DFT results

compound, space group, system, functional, remark, result
copper, "Fm-3m, No. 225", "H-N interstitial pair, 108-atom host supercell, solutes separated by 4.38 Å, no host atom adjacent to both, 6 copper atoms around H and 6 around N", DFT-r2SCAN, not checked against measurements, binding energy of the complex (positive if association is favoured) 0.005 eV
densified amorphous SiO2, -, "reaction Si-O + HF → Si-F + H-O of one molecule with one Si-O bond, at one 1.63 Å bond picked as typical, with the attacked Si bonded to 4 O, and the leaving O to 2 Si at an angle of 131° to the bond", PBE0-D3(BJ) on r2SCAN+rVV10 geometries, the same calculation in r2SCAN+rVV10 missed its lab check on reaction energies; the glass is a bond-switching model, E(product) − E(empty glass) − E(free molecule) 0.49 eV